Calculated properties

crystal  symmetry  case  theory  remark  result
WBr3(ads) → WBr2(ads) + Br(ads) on Si-terminated tetragonal WSi2(112)  -  -  harmonic transition-state theory on RPBE//rev-vdW-DF2  -  log10 of the forward rate constant in s⁻¹ (200 °C) 10.7; log10 of the forward rate constant in s⁻¹ (300 °C) 11.0; log10 of the forward rate constant in s⁻¹ (400 °C) 11.2; log10 of the backward rate constant in s⁻¹ (300 °C, per site at unit coverages) 6.8
amorphous SiO2 with 4.1 OH/nm²  -  reaction O-Si(OEt)3* + H2O → O-Si(OH)(OEt)2* + EtOH (co-reactant's ligand exchange; following O-H* + Si(OEt)4 → O-Si(OEt)3* + EtOH; the grafted Si is bonded to one O of the surface), A = 1.45 nm² per surface cell  transition-state theory on r2SCAN+rVV10  this method missed its lab check on barriers; a higher saddle may lie on the way; a lower path may exist; one patch of a glass that a learned potential made  log10 of the rate of crossing the barrier in s⁻¹ (from the gas at 1 Torr, per free site, 100 °C) -5.8; log10 of the rate of crossing the barrier in s⁻¹ (from the gas at 1 Torr, per free site, 200 °C) -4.3; log10 of the rate of crossing the barrier in s⁻¹ (from the gas at 1 Torr, per free site, 300 °C) -3.4; log10 of the rate of crossing the barrier in s⁻¹ (from the gas at 1 Torr, per free site, 400 °C) -2.7; log10 of the rate constant of crossing the barrier in s⁻¹ (from the adsorbed state, 100 °C) -1.8; log10 of the rate constant of crossing the barrier in s⁻¹ (from the adsorbed state, 200 °C) 0.9
the gas-phase protolysis WOF4 + HCOOH → WO(HCOO)F3 + HF  -  -  CCSD(T)//ωB97X-D3(BJ)  the same calculation in ωB97M-V missed its lab check on transition metals' reaction enthalpies  reaction enthalpy at 298 K 4.1 kJ/mol
Si0.5Ge0.5(100)-(2×1), with one Cl on each dimer atom  -  reaction GeH4 → GeH3* + H*, 1.22 nm² cell, gas at 10 Pa  transition-state theory on HSE06-D3(BJ)//r2SCAN+rVV10  r2SCAN+rVV10 missed its lab check on sticking probabilities; one random arrangement of the alloy; with estimated vibrations  log10 of the rate constant of the reaction from the adsorbed state in s⁻¹ (250 °C) -5.8
one In atom on free-standing monolayer 1H-MoS2 with O in place of one S of the upper face  -  where it lands from below  r2SCAN+rVV10  -  Bader charge of In 0.73 e; shortest In-S distance 2.87 Å
slab model of the monoclinic Hf0.5Zr0.5O2 (011) surface (P21/c, free-standing, 7 cation layers)  -  alternating Hf and Zr planes, bare surfaces  PBEsol in Quantum ESPRESSO on r2SCAN+rVV10 geometries  not checked against measurements  surface energy (mean of both faces) 1.70 J/m2
atomic Cl adsorbed on Co/Si-terminated CoSi2(110)  -  -  rev-vdW-DF2  -  zero-point energy change on adsorption 0.03 eV; net Bader charge on the adsorbate -0.64 e; work function change on adsorption (one adsorbate per 1.21 nm²) 0.02 eV; highest harmonic wavenumber of the adsorbate 253 cm-1
a-ZrO2/a-SiO2 interface with a nearby oxygen vacancy  -  1.5 Å into the amorphous SiO2 from interface 1, total charge +1, reaction: H in the O vacancy → the vacancy + H on a nearby anion  r2SCAN  one path at one site in one model; may include a change elsewhere in the stack; only H's modes are counted; not checked against measurements  zero-point correction to the forward barrier (with hydrogen) -0.075 eV; zero-point correction to the forward barrier (with deuterium) -0.053 eV; zero-point correction to the reverse barrier (with hydrogen) -0.145 eV; zero-point correction to the reverse barrier (with deuterium) -0.103 eV; zero-point correction to the reaction energy (with hydrogen) 0.070 eV; zero-point correction to the reaction energy (with deuterium) 0.049 eV
elementary step CHCHCHCHC* + O* → CCHCHCHC* + OH* on Ru(10-15)  -  -  optB88-vdW//rev-vdW-DF2  the same calculation in rev-vdW-DF2 missed its lab check  activation barrier from the separately adsorbed reactants 1.42 eV
precursor complex for gas-phase conversion of WCl5 and Si(OCH3)(OSiH3)3 into W(CH3O)Cl4 and SiCl(OSiH3)3  -  doublet; second reactant: a molecular model of a methoxy group; surface modeled: silica  ωB97X-D3(BJ)  -  entropy at 298 K and 1 bar relative to the separated reactants -220.3 J/(mol K); total Hirshfeld charge on the first reactant's atoms -0.07 e; net spin population on the first reactant's atoms 0.98
the aqueous cleavage of the Si-O bond of Si(NH2)3-OSiH3 (a cluster model of silicon oxynitride) by HF  -  3 further explicit waters, etchant at 1 mol/L, associative path  DLPNO-CCSD(T)/CBS//B3LYP-D4 plus ωB97M-V/SMD solvation  this method missed its lab check; probably overstates the barrier, as another protonated group would leave first  Gibbs energy barrier at 25 °C (largest rise from the reactants or any minimum reached first, even off the path) 82.1 kJ/mol; log10 of the Eyring rate per bond in s⁻¹ (25 °C, 1 mol/L of etchant) -1.6
α-Al2O3  R-3c  interstitial copper (Cu_i), charge 0, spin 1/2, about C1 symmetry, nucleus: O with 3 Al at 1.80 to 1.89 Å and 1 Cu at 2.03 Å, 2.45 Å from the atom with the most spin  r2SCAN on HSE06 geometries  this charge is never the stable one; in a test radical the isotropic part was over 25% off the all-electron value  isotropic ¹⁷O hyperfine coupling a -197 MHz; axial ¹⁷O hyperfine coupling b (A∥ = a + 2b) -18.4 MHz
4H-SiC  -  interstitial tantalum (Ta_i), 4H polytype, charge 0, spin 1/2, about C3v symmetry, nucleus: Ta with 6 C at 2.19 to 2.36 Å and 6 Si at 2.25 to 2.48 Å, part of the defect and with the most spin  PBEsol on HSE06 geometries  -  net spin on the atom (in its Voronoi cell) 0.327 electrons
bare Ru(0001) surface versus a methylated amorphous SiO2 surface used to model SiOCH, with 2.8 Si-CH3 and 1.4 OH per nm²  -  initial uptake of (2,4-dimethylpentadienyl)(ethylcyclopentadienyl)ruthenium after the inhibitor bis(dimethylamino)dimethylsilane (100 Pa; a layer with a one-molecule gap in each cell wherever it stays, which leaves SiOCH with none), precursor partial pressure 10 Pa  transition-state theory on r2SCAN+rVV10 (no better than guessing on published processes)  this method missed its lab check on sticking probabilities; first steps on ideal surfaces, not a film's selectivity; one patch of a glass that a learned potential made; the limits are for a further step that takes 1 s or no time; the slab may have a lower form; this approach missed its lab check on selectivity; uptake on Ru(0001) may be too high; uptake on SiOCH may be too low  lower limit of log10 of the uptake rate on Ru(0001) over that on SiOCH (150 °C) 11.2; upper limit of log10 of the uptake rate on Ru(0001) over that on SiOCH (150 °C) 12.7
gaseous NBr3  -  -  PBE0-D3(BJ)  -  dipole moment 0.53 D; HOMO energy -7.72 eV; theoretical HOMO-LUMO gap 4.09 eV; zero-point energy 13.2 kJ/mol; standard entropy at 298 K 331 J/(mol K); harmonic wavenumber of the strongest infrared band 607 cm-1
wurtzite Al0.75Sc0.25N with Hf on 18.8% of the cation sites and compensating vacancies on 6.25% of the cation sites  -  stress-free, one quasi-random Al24Sc12Hf9N48 cell  HSE06  -  static permittivity perpendicular to c (at fixed strain) 10.19; static permittivity along c (at fixed strain) 29.99
gaseous CH2FCHF2  -  name: 1,1,2-trifluoroethane  binary-encounter-Bethe (BEB) theory on Hartree-Fock orbitals with an ωB97M-V threshold  its ionization threshold is unsure  peak total electron-impact ionization cross section 6.86 Å²
Mg_1 on Mo(110)  -  -  RPBE  the same calculation in r2SCAN+rVV10 missed its lab check on metal adatoms  adsorption energy from the free atom (negative if bound) -1.680 eV
gas-phase reaction MoO2(iPr-amd)2 → MoO(iPr-amd)2 + O  -  iPr-amd: N,N'-diisopropylacetamidinato  a collision-limit estimate on ωB97M-V//PBE0-D3(BJ)  not checked against measurements; the functionals disagree widely  log10 of an upper bound on the high-pressure rate constant in s⁻¹ (200 °C) -37.3; log10 of an upper bound on the high-pressure rate constant in s⁻¹ (300 °C) -27.7; log10 of an upper bound on the high-pressure rate constant in s⁻¹ (400 °C) -20.9
GaAs  F-43m  Zn interstitial at the Ga-core 90° Shockley partial dislocation, Burgers vector 1/6⟨112⟩, line along ⟨110⟩, glide plane (111), core structure: glide set, with the double-period reconstruction, one defect per 16.0 Å of line  r2SCAN  -  distance from Zn to its nearest atom (in the bulk, charge +2) 2.51 Å; Löwdin charge of Zn (in the bulk, charge +2) 1.40 e
adsorbed AlCp(CH3CH(CH2)CH3)2 on the Al–Ni-terminated (110) surface of NiAl  -  -  optB88-vdW//rev-vdW-DF2  the same calculation in rev-vdW-DF2 missed its lab check; some starts fell apart, so it may be short-lived  formation energy (against Al(CH3CH(CH2)CH3)2Cp(g)) -1.21 eV; formation energy (against Al(s), CH4(g) and H2(g)) 9.45 eV
amorphous Si3N4 film surface with NH2 and NH site densities of 4.3 and 4.3 nm⁻², respectively  -  reaction N-H* + HfCp(NMe2)3 → N-Hf(C5H5)(NMe2)2* + HNMe2 (HfCp(NMe2)3 = (cyclopentadienyl)tris(dimethylamido)hafnium) at a full inhibitor layer of butyltrihydroxysilane (bound by Si(nBu)(OH)3 + NH2* → SiC4H11O3* + NH3; 3.4 per nm²), 1.16 nm² supercell, gas pressure 10 Pa  transition-state theory on HSE06-D3(BJ)//r2SCAN+rVV10  not checked against measurements; from a constrained structure, not a true saddle; its edge-sharing tetrahedra may be unusually reactive; one patch of a glass that a learned potential made; the slab has a lower form; with estimated vibrations  log10 of the rate constant of the reaction from the adsorbed state in s⁻¹ (250 °C) -57.1
defect complex V_O + 2 H near the heterointerface of an amorphous SiO2 film on amorphous InGaZnO4  -  distance from interface 1 into the amorphous SiO2: 1.6 Å  HSE06  one site in one model; a metastable level; includes a wider rearrangement of the stack; this method missed its lab check  transition level above valence band of amorphous InGaZnO4 (+1/0) 0.11 eV
TiN(001)/a-HfO2/TiN(001) MIM structure with 5.2 added oxygen atoms per nm²  -  Ti atom (bonded to 5 N at 1.96 to 2.13 Å and 1 O at 2.24 Å; bonded to the added O; 2.0 Å into the electrode from the electrode's outer plane) at O on N's site (4.3 Å into the electrode from the electrode's outer plane) in a stack  PBEsol ΔSCF on r2SCAN geometries  atoms' shifts narrowly missed their lab check; one small model of the interface; the stack has a lower, rebuilt form  core-level Ti 2p3/2 binding energy (from the Fermi level, calibrated to one measured line) 455.83 eV; core-level Ti 2p binding-energy shift (relative to the mean line inside the electrode without the defect) 0.33 eV; initial-state part of the Ti 2p shift (relative to the mean line inside the electrode without the defect) 0.32 eV; final-state (screening) part of the Ti 2p shift (relative to the mean line inside the electrode without the defect) 0.01 eV